Relaxed structures from a DFT study of these cases:
- an O vacancy with added H near the interface of amorphous La2O3 on amorphous SiO2
- an O vacancy near the interface of amorphous La2O3 on amorphous SiO2

They can include metastable forms and reference structures, such as a clean host or a free molecule. Learned potentials proposed many of the starting structures, and made any amorphous part.

A periodic cell (HLa36O123Si35, charge +1), relaxed in HSE06:
195
Lattice="11 0 0 0 11 0 0 0 26.0342" pbc="T T T"
La 4.949 10.479 0.033
Si 1.366 3.887 0.062
O 5.683 8.141 0.258
O 0.998 8.215 0.274
La 1.354 0.858 0.443
O 7.43 10.811 0.591
O 9.987 0.427 0.843
La 8.759 3.019 0.794
O 2.739 3.357 0.828
O 0.133 3.238 0.887
La 10.353 6.501 0.875
O 3.063 10.466 1.064
La 2.831 7.133 1.373
O 6.033 3.383 1.573
O 8.851 4.956 2.226
O 5.419 10.684 2.429
O 9.471 8.233 2.524
La 7.261 9.072 2.536
O 0.96 6.226 2.562
La 6.511 5.431 2.764
O 1.289 0.842 2.936
O 8.565 2.051 2.9
O 4.153 5.813 2.929
La 10.089 0.072 3.297
La 2.762 3.991 3.264
La 6.291 1.701 3.364
O 2.841 8.362 3.372
La 3.218 10.615 3.416
O 6.396 7.551 4.059
O 3.871 2.248 4.187
La 9.601 3.902 4.245
La 0.083 7.53 4.222
O 6.887 4.16 4.522
O 7.973 10.204 4.46
O 0.997 3.807 4.761
O 0.196 9.747 4.908
La 4.005 7.181 4.968
O 10.239 1.673 5.063
La 1.475 1.643 5.527
O 3.571 4.977 5.622
O 6.402 1.558 5.651
O 9.934 5.788 5.681
O 2.997 10.691 5.971
O 1.739 7.378 6.065
La 7.4 8.478 6.121
La 5.342 3.529 6.187
La 8.456 0.935 6.357
La 1.408 5.161 6.728
O 5.255 8.149 6.895
La 1.27 9.502 6.98
O 1.6 2.737 7.595
O 8.717 2.993 7.629
O 7.375 10.307 7.647
La 4.798 10.469 7.762
O 10.521 0.145 7.902
La 8.787 5.525 7.86
O 8.739 7.839 7.938
O 6.214 4.869 8.097
O 5.038 1.957 8.299
O 10.905 5.101 8.61
O 2.777 9.791 8.644
O 2.895 5.371 8.82
La 10.618 2.539 8.989
La 4.873 6.728 9.042
La 3.223 3.049 9.245
La 9.184 9.793 9.181
La 7.032 2.849 9.319
O 5.18 9.011 9.816
O 8.883 1.34 10.117
O 8.423 4.55 10.179
La 1.119 5.956 10.433
O 1.222 3.449 10.612
O 0.33 8.443 10.607
La 2.703 9.421 10.829
O 2.911 1.083 10.858
O 3.166 7.098 11.122
H 3.799 0.875 11.177
O 6.081 6.526 11.192
O 4.142 3.668 11.534
O 8.523 9.785 11.482
O 6.447 2.182 11.642
La 6.359 8.817 11.721
La 7.993 5.308 12.178
La 8.578 1.114 12.289
O 4.695 10.399 12.396
La 1.976 2.637 12.539
Si 5.315 2.987 12.459
O 10.665 6.212 12.611
La 10.34 8.71 12.7
La 4.302 5.992 12.797
O 0.02 1.508 12.891
O 1.624 9.758 13.01
O 5.941 4.259 13.225
O 1.913 4.984 13.177
O 8.857 3.363 13.28
O 4.411 1.899 13.388
O 8.221 7.574 13.372
Si 4.495 0.258 13.742
Si 0.576 5.636 13.821
O 5.723 7.625 13.894
O 9.788 10.648 14.077
Si 2.337 10.306 14.347
Si 10.804 0.846 14.374
Si 7.17 7.712 14.608
O 5.868 0.167 14.652
Si 9.493 3.505 14.746
O 10.736 4.576 14.724
O 1.025 6.919 14.785
O 1.273 0.408 15
O 10.102 2.07 15.238
O 2.637 8.969 15.265
O 3.539 6.359 15.385
O 7.364 9.138 15.377
O 8.303 4.053 15.73
O 7.485 6.556 15.708
Si 2.29 7.444 15.66
Si 6.643 10.474 15.908
O 5.661 4.794 16.199
Si 7.271 5.118 16.395
O 7.735 0.489 16.553
Si 4.242 5.445 16.598
O 3.127 4.331 16.974
O 5.519 10.131 17.006
O 2.093 7.433 17.265
O 0.982 2.881 17.706
O 4.458 6.473 17.824
Si 8.268 1.149 17.935
O 9.876 1.345 18.018
O 7.61 5.142 17.988
O 7.555 2.575 18.213
Si 2.397 3.508 18.166
Si 3.288 7.464 18.377
O 3.423 2.331 18.566
O 3.873 8.929 18.606
Si 5.191 9.84 18.552
Si 10.753 2.526 18.709
O 9.77 3.807 18.893
Si 8.152 3.919 18.906
O 7.868 0.233 19.18
O 6.467 9.086 19.243
O 4.862 0.231 19.307
O 1.99 4.45 19.426
Si 3.781 1.321 19.776
O 2.75 6.907 19.761
Si 7.635 9.907 20.024
O 0.346 2.12 20.166
O 9.071 9.194 20.249
O 2.451 0.555 20.274
O 7.662 4.053 20.438
Si 2.504 5.515 20.522
O 4.401 2.232 20.964
Si 1.111 1.008 21.072
O 3.883 4.888 21.08
O 0.362 8.195 21.177
O 0.08 10.784 21.18
Si 10.292 9.393 21.319
O 6.977 10.324 21.434
O 1.503 5.919 21.738
Si 4.405 3.579 21.849
Si 7.462 3.832 22.018
Si 1.378 7.481 22.219
O 2.907 8.077 22.186
O 5.883 3.882 22.383
O 1.631 1.58 22.497
O 8.003 2.385 22.535
O 9.598 9.379 22.764
O 8.148 5.021 22.851
Si 6.358 10.137 22.878
O 4.808 9.7 22.97
O 3.497 3.363 23.173
Si 3.914 8.404 23.385
O 6.387 0.555 23.665
Si 2.462 2.21 23.746
O 0.878 7.797 23.718
O 7.202 9.045 23.716
O 4.94 7.235 23.799
Si 7.561 1.673 23.933
Si 8.777 8.714 23.95
O 9 7.139 24.075
Si 8.3 5.691 24.312
O 8.819 0.893 24.609
O 1.371 2.992 24.675
O 3.084 8.756 24.747
O 0.977 10.373 24.73
O 3.38 1.354 24.763
Si 1.382 8.863 24.894
O 6.99 2.719 24.99
O 6.854 5.977 25.03
Si 5.514 6.874 25.295
O 9.194 4.912 25.358
O 9.209 9.336 25.372
La 4.861 3.564 25.69
Si 8.86 10.845 25.896
O 1.354 5.462 25.953
O 4.509 5.83 25.998

A periodic cell (HLa36O123Si35, net moment 1 μB), relaxed in HSE06:
195
Lattice="11 0 0 0 11 0 0 0 26.0342" pbc="T T T"
Si 1.347 3.888 0.099
La 4.902 10.452 0.078
O 5.677 8.112 0.282
O 0.917 8.185 0.326
La 1.322 0.858 0.487
O 7.397 10.809 0.571
O 9.95 0.447 0.838
La 8.701 3.01 0.798
O 0.095 3.251 0.897
O 2.709 3.356 0.875
La 10.308 6.463 0.949
O 3.019 10.451 1.092
La 2.781 7.06 1.394
O 6.053 3.322 1.563
O 8.783 4.964 2.22
O 5.383 10.618 2.445
La 7.237 9.038 2.521
O 0.887 6.149 2.619
O 9.502 8.302 2.607
La 6.445 5.376 2.796
O 1.238 0.828 2.926
O 8.538 2.031 2.863
O 4.094 5.785 2.922
La 10.03 0.037 3.288
La 2.725 3.91 3.337
La 6.277 1.639 3.411
O 2.695 8.312 3.391
La 3.154 10.605 3.457
O 6.362 7.526 4.024
O 3.91 2.182 4.136
La 9.595 3.915 4.25
La 0.173 7.572 4.277
O 7.928 10.23 4.42
O 6.841 4.075 4.517
O 0.975 3.678 4.836
O 10.118 1.662 5.007
La 3.976 7.2 4.973
O 0.289 9.851 5.018
O 3.563 4.965 5.566
O 9.966 5.803 5.614
La 1.258 1.531 5.653
O 6.307 1.491 5.712
O 3.121 10.462 5.922
La 7.402 8.462 6.09
La 5.278 3.506 6.22
O 1.773 7.393 6.159
La 8.407 0.968 6.385
La 1.487 5.085 6.8
O 5.245 8.121 6.879
La 1.365 9.537 7.04
O 8.731 3.074 7.507
O 1.557 2.683 7.613
O 7.346 10.263 7.578
O 10.586 0.288 7.721
La 4.88 10.484 7.68
La 8.848 5.578 7.814
O 8.858 7.891 7.803
O 6.285 4.947 7.963
O 5.047 1.97 8.291
O 10.949 5.046 8.614
O 2.717 10.733 8.701
O 2.884 5.405 8.762
La 10.547 2.59 8.994
La 4.805 6.657 8.998
La 9.32 9.829 9.084
La 7.001 2.983 9.215
La 3.047 2.159 9.399
O 4.903 9.084 9.745
O 8.769 1.318 9.957
O 8.497 4.613 10.072
O 0.233 8.91 10.365
La 1.317 5.62 10.454
O 1.204 3.267 10.654
La 2.501 9.63 10.753
O 6.036 6.53 11.065
O 3.067 7.172 11.083
O 8.46 9.659 11.24
O 2.789 0.884 11.316
O 6.559 2.742 11.522
O 4.029 3.739 11.534
La 6.325 8.823 11.539
La 7.931 5.265 12.093
La 8.341 1.08 12.153
O 6.114 0.052 12.387
Si 5.319 3.277 12.398
La 10.179 8.699 12.527
O 10.603 6.231 12.627
La 2.036 2.478 12.679
La 4.175 6.155 12.775
O 1.393 9.506 13.042
O 0.045 1.421 13.062
O 1.868 5.002 13.096
O 8.774 3.285 13.198
O 5.849 4.561 13.22
O 8.095 7.583 13.301
O 4.742 2.111 13.44
Si 5.317 0.582 13.678
Si 0.515 5.564 13.79
O 5.605 7.827 13.789
O 9.407 10.647 13.863
H 2.98 0.047 14.326
Si 10.486 0.714 14.4
Si 7.047 7.787 14.528
Si 1.859 10.082 14.46
O 10.733 4.382 14.6
Si 9.403 3.422 14.663
O 6.443 0.676 14.88
O 0.938 6.701 14.929
O 0.669 10.915 15.223
O 9.824 1.961 15.272
O 2.449 8.826 15.324
O 3.522 6.316 15.402
O 7.302 9.172 15.352
O 8.276 4.14 15.61
O 7.29 6.604 15.636
Si 2.2 7.293 15.737
Si 6.844 10.568 15.994
O 5.648 4.708 16.192
Si 7.232 5.147 16.318
Si 4.245 5.382 16.58
O 8.002 0.2 16.928
O 3.119 4.275 16.939
O 5.512 10.335 16.896
O 2.104 7.296 17.356
O 0.994 2.886 17.787
O 4.495 6.381 17.827
O 7.638 5.155 17.908
Si 8.366 1.128 18.186
O 7.65 2.581 18.183
Si 2.406 3.546 18.192
O 9.965 1.322 18.298
Si 3.374 7.424 18.375
O 3.971 8.902 18.441
Si 5.217 9.912 18.416
O 3.431 2.394 18.655
Si 10.8 2.591 18.846
O 9.802 3.868 18.931
Si 8.179 3.962 18.864
O 6.573 9.225 19.018
O 4.816 0.22 19.282
O 2.007 4.592 19.371
O 7.855 0.438 19.552
Si 3.769 1.316 19.806
O 2.942 6.973 19.84
Si 7.603 9.937 20.051
O 9.062 9.249 20.242
O 2.424 0.563 20.291
O 0.428 2.269 20.314
O 7.657 4.098 20.394
Si 2.545 5.575 20.532
O 4.409 2.174 21.024
Si 1.121 1.047 21.136
O 3.848 4.83 21.114
O 0.359 8.279 21.201
O 0.033 10.867 21.206
Si 10.265 9.459 21.331
O 6.772 9.999 21.423
O 1.51 5.995 21.713
Si 4.416 3.542 21.878
Si 7.482 3.863 21.979
Si 1.358 7.539 22.242
O 5.904 3.882 22.348
O 2.88 8.151 22.254
O 8.056 2.43 22.506
O 1.681 1.533 22.574
O 8.148 5.057 22.822
O 9.537 9.42 22.761
Si 6.306 10.096 22.928
O 3.542 3.333 23.227
O 4.753 9.732 23.195
O 6.418 0.589 23.521
Si 3.869 8.396 23.488
O 0.829 7.799 23.742
Si 2.491 2.199 23.81
O 4.905 7.215 23.827
O 7.178 9.069 23.812
Si 7.572 1.693 23.88
Si 8.76 8.731 23.97
O 8.988 7.157 24.057
Si 8.3 5.702 24.299
O 8.801 0.891 24.589
O 1.388 2.999 24.704
O 3.398 1.353 24.841
O 0.974 10.351 24.77
O 6.97 2.716 24.941
O 3.027 8.662 24.856
O 6.854 5.979 25.015
Si 1.327 8.831 24.957
O 9.19 4.918 25.342
Si 5.508 6.848 25.317
O 9.219 9.348 25.383
La 4.849 3.52 25.732
Si 8.833 10.857 25.887
O 1.338 5.464 25.984
O 4.518 5.792 26.021

A periodic cell (HLa36O123Si35, charge -1), relaxed in HSE06:
195
Lattice="11 0 0 0 11 0 0 0 26.0342" pbc="T T T"
Si 1.356 3.877 0.061
La 4.879 10.421 0.139
O 5.681 8.085 0.268
O 0.993 8.169 0.344
La 1.317 0.873 0.483
O 7.395 10.807 0.618
O 9.962 0.397 0.846
La 8.711 3.007 0.795
O 2.707 3.33 0.846
O 0.1 3.252 0.859
La 10.329 6.438 0.922
O 2.99 10.488 1.125
La 2.817 6.972 1.407
O 6.11 3.264 1.54
O 8.8 4.939 2.21
O 9.48 8.177 2.517
La 7.25 8.961 2.481
O 5.356 10.551 2.46
O 0.924 6.111 2.587
La 6.468 5.316 2.782
O 1.291 0.954 2.927
O 8.601 2.046 2.851
O 4.098 5.654 2.918
La 10.058 0.057 3.316
La 6.358 1.511 3.413
La 2.69 3.771 3.362
O 2.828 8.277 3.364
La 3.072 10.594 3.51
O 6.365 7.474 4.008
O 4.114 2.218 4.096
La 0.148 7.534 4.205
La 9.549 3.862 4.288
O 7.922 10.217 4.319
O 6.962 4.124 4.55
O 0.412 9.794 4.785
O 0.947 3.608 4.892
La 4.004 7.085 4.943
O 10.062 1.596 5.065
O 3.525 4.86 5.57
O 10.017 5.798 5.605
O 6.44 1.507 5.704
La 1.169 1.486 5.877
O 1.795 7.304 6.009
O 2.957 10.757 6.035
La 5.312 3.47 6.133
La 7.32 8.577 6.065
La 8.475 1.008 6.582
La 1.402 5.11 6.743
O 5.173 8.207 6.838
La 1.333 9.365 7.024
O 8.783 3.185 7.468
O 10.62 0.001 7.609
O 7.276 10.292 7.611
La 8.793 5.644 7.725
O 8.816 7.94 7.704
O 1.411 2.801 7.766
La 4.798 10.524 7.772
O 6.263 4.989 7.998
O 4.965 2.059 8.235
O 10.907 5.306 8.58
O 2.784 9.712 8.678
O 2.888 5.446 8.807
La 6.992 3.022 9.133
La 4.777 6.849 9.066
La 9.293 9.745 9.124
La 10.512 2.958 9.258
La 3.135 3.018 9.352
O 8.79 1.364 9.825
O 5.176 9.191 9.82
O 8.617 4.547 10.049
La 1.137 6.149 10.428
O 0.002 8.481 10.447
O 1.153 3.726 10.736
O 2.627 1.237 10.803
La 2.833 9.838 10.937
O 6.081 6.584 11.081
O 3.151 7.3 11.106
O 8.476 9.792 11.319
O 6.617 2.842 11.43
O 4.106 3.883 11.515
La 6.334 8.902 11.718
La 8.454 1.176 12.082
La 7.909 5.29 12.05
Si 5.367 3.276 12.359
La 2.079 2.579 12.543
O 10.724 6.275 12.634
La 10.186 8.735 12.602
O 4.578 10.334 12.601
La 4.187 6.144 12.802
O 1.409 9.679 13.022
O 0.12 1.536 13.063
Si 5.584 0.491 13.195
O 4.736 1.983 13.156
O 8.805 3.374 13.207
O 5.884 4.513 13.255
O 1.954 5.014 13.294
O 8.163 7.527 13.351
O 9.44 10.78 13.833
Si 0.565 5.617 13.853
O 5.671 7.634 13.892
H 2.983 0.21 14.393
Si 10.535 0.814 14.39
Si 1.909 10.207 14.454
Si 7.117 7.716 14.586
Si 9.404 3.503 14.686
O 10.682 4.522 14.68
O 5.787 0.318 14.848
O 0.931 6.819 14.951
O 0.685 10.991 15.227
O 9.873 2.051 15.268
O 2.476 8.921 15.298
O 7.327 9.165 15.298
O 3.504 6.392 15.461
O 8.227 4.107 15.657
Si 2.203 7.404 15.747
O 7.417 6.617 15.755
Si 6.621 10.475 15.917
O 5.628 4.804 16.243
Si 7.234 5.151 16.381
Si 4.215 5.457 16.634
O 7.768 0.368 16.662
O 3.101 4.337 17.008
O 5.54 10.019 17.036
O 2.066 7.427 17.364
O 0.993 2.842 17.738
O 4.435 6.449 17.895
Si 8.283 1.109 17.984
O 7.624 5.13 17.973
O 9.893 1.298 18.082
O 7.58 2.555 18.187
Si 2.388 3.508 18.196
Si 3.278 7.451 18.447
O 3.434 2.353 18.611
Si 5.202 9.808 18.575
Si 10.76 2.498 18.736
O 3.881 8.906 18.698
O 9.784 3.787 18.894
Si 8.163 3.902 18.878
O 4.87 0.224 19.294
O 7.875 0.278 19.294
O 6.482 9.087 19.296
O 1.953 4.451 19.451
Si 3.795 1.307 19.784
O 2.743 6.896 19.838
Si 7.628 9.922 20.083
O 0.354 2.112 20.204
O 2.46 0.542 20.275
O 9.061 9.196 20.303
O 7.673 4.021 20.416
Si 2.476 5.494 20.566
O 4.418 2.192 20.991
Si 1.127 0.99 21.088
O 3.847 4.841 21.109
O 0.322 8.164 21.249
O 0.104 10.759 21.197
Si 10.282 9.391 21.369
O 6.949 10.316 21.486
O 1.48 5.893 21.791
Si 4.413 3.546 21.867
Si 7.474 3.799 21.996
O 2.866 8.066 22.241
Si 1.347 7.453 22.285
O 5.896 3.884 22.352
O 1.654 1.547 22.515
O 7.989 2.338 22.511
O 8.18 4.979 22.825
O 9.583 9.428 22.811
Si 6.319 10.124 22.924
O 4.773 9.678 23.003
O 3.531 3.314 23.203
Si 3.884 8.385 23.435
O 6.347 0.549 23.692
O 7.174 9.026 23.739
Si 2.473 2.18 23.773
O 4.902 7.203 23.818
O 0.858 7.761 23.787
Si 7.541 1.654 23.925
O 8.998 7.133 23.994
Si 8.753 8.707 23.964
Si 8.318 5.68 24.277
O 8.781 0.855 24.612
O 1.376 2.985 24.668
O 3.367 1.319 24.8
O 3.069 8.73 24.805
O 0.951 10.332 24.781
O 6.99 2.741 24.942
O 6.875 5.982 24.979
Si 1.363 8.828 24.971
O 9.21 4.918 25.331
Si 5.52 6.825 25.296
O 9.154 9.3 25.406
La 4.855 3.471 25.755
O 1.367 5.45 25.934
Si 8.822 10.825 25.917
O 4.553 5.751 26.002
